PBEsol ΔSCF on r²SCAN+rVV10 geometries run on amorphous Al₂O₃ with 7.2 OH groups/nm², I atom (bonded to Hf; one of 3 alike) of intact adsorbed HfI4, adsorbed at an areal density of 0.90/nm² (remark: its lab check passed, but had no case like this; one small patch, and a learned potential made the glass; the surface is metastable, as it has a lower form; a bond of the surface opens) finished: I 3d5/2 XPS binding energy referred to the vacuum level of the surface before adsorption and calibrated to a single measured peak = 623.42 eV
PBEsol ΔSCF on r²SCAN+rVV10 geometries run on amorphous SiO2 with 4.1 OH per nm², I atom (in HfI2; bonded to Hf; one of 2 alike) of the adsorbed product of the step O-H* + O-HfI3* → (O)2HfI2* + HI (earlier: HfI4 binds at O-H and loses I as HI), coverage 0.69 per nm² (remark: its lab check passed, but had no case like this; one small patch, and a learned potential made the glass; the surface is metastable, as it has a lower form; the product may have lower forms) finished: I 3d5/2 XPS binding energy referred to the vacuum level of the surface before adsorption and calibrated to a single measured peak = 625.82 eV
RPBE ΔSCF on r²SCAN+rVV10 geometries run on Ir(111) slab with a p(2×2) array of O adatoms in threefold fcc positions (¼ monolayer), I atom (bonded to Si, and to Ir of the surface) of intact adsorbed SiH2I2, adsorbed at an areal density of 0.98/nm² (remark: its lab check passed, but had no case like this; at best metastable, as a reacted form is lower) finished: iodine 3d5/2 electron binding energy below the Fermi level after calibration against a single experimental peak = 619.49 eV
RPBE ΔSCF on r²SCAN+rVV10 geometries run on bare (0001)-oriented ruthenium surface, I atom (bonded to 3 Ru of the surface) of reacted EtI (split into C2H5 (on Ru) and I (on Ru)), adsorbed at an areal density of 0.99/nm² (remark: its lab check passed, but had no case like this; other products may be lower) finished: iodine 3d5/2 electron binding energy below the Fermi level after calibration against a single experimental peak = 620.03 eV
RPBE ΔSCF on r²SCAN+rVV10 geometries run on RuAl(110) (clean surface), I atom (bonded to 2 Ru and Al of the surface) of reacted TiI4 (split into I3Ti (on Al and Ru) and I (on Al and Ru)), adsorbed at an areal density of 1.00/nm² (remark: its lab check passed, but had no case like this; other products may be lower) finished: iodine 3d5/2 electron binding energy below the Fermi level after calibration against a single experimental peak = 619.70 eV
RPBE ΔSCF on r²SCAN+rVV10 geometries run on bare (111)-oriented copper surface, I atom (bonded to 4 F, and to Cu of the surface) of intact adsorbed IF5, adsorbed at an areal density of 1.14/nm² (remark: its lab check passed, but had no case like this; partly dissociated, with a bond stretched by over 18%) finished: iodine 3d5/2 electron binding energy below the Fermi level after calibration against a single experimental peak = 622.32 eV
HSE06 ΔSCF on r²SCAN+rVV10 geometries run on hydroxylated monoclinic HfO₂ (1̄11) facet with 2.3 terminal OH and 2.3 μ-OH groups per nm², I atom (bonded to Hf, and to Hf of the surface; one of 3 alike) of intact adsorbed HfI4, adsorbed at an areal density of 0.76/nm² (remark: its lab check passed, but had no case like this; at best metastable, as a reacted form is lower; a bond of the surface opens) finished: I 3d5/2 XPS binding energy referred to the vacuum level of the surface before adsorption and calibrated to a single measured peak = 624.78 eV